Computed values

tetragonal Ga$_2$Sc$_2$P$_3$N (space group I4/mmm, #139) by MACE-MPA-0 (machine-learned potential) (remark: doubtful: the cell and its end members may not have kept one structure) -> formation energy referenced to the P4/mmm phases of GaScN$_2$ and GaScP$_2$ 54.18 meV per atom